intermediate in the aqueous cleavage of the B-N bond of B(OH)2-NHBH2 (a cluster model of boron nitride) by water, 3 further explicit waters, in pure water, associative path; at this point: adduct; B3LYP-D4/C-PCM; B–N(leaving group) distance: 1.515 Å
second intermediate in the aqueous cleavage of the B-N bond of B(OH)2-NHBH2 (a cluster model of boron nitride) by acid hydrolysis with H3O⁺, 3 further explicit waters, etchant at 1 mol/L, associative path; at this point: adduct; B3LYP-D4/C-PCM; B–N(leaving group) distance: 1.771 Å
intermediate of the gas-phase ligand exchange Cu(iPr-amd) + BH3 → CuH + BH2N(C(CH3)(NCH(CH3)2))(CH(CH3)2), singlet, with both the old and the new bonds; iPr-amd: N,N'-diisopropylacetamidinate; ωB97X-D3(BJ); r(B–N) for the bond made in the reaction: 1.56 Å; B-N MBO (bond formed on reaction): 0.84
first intermediate in the aqueous cleavage of the B-N bond of B(NH2)(OH)-NHB(NH2)2 (a cluster model of boron nitride) by acid hydrolysis with H3O⁺, 3 further explicit waters, etchant at 1 mol/L, associative path; at this point: adduct; B3LYP-D4/C-PCM; B–N(leaving group) distance: 1.486 Å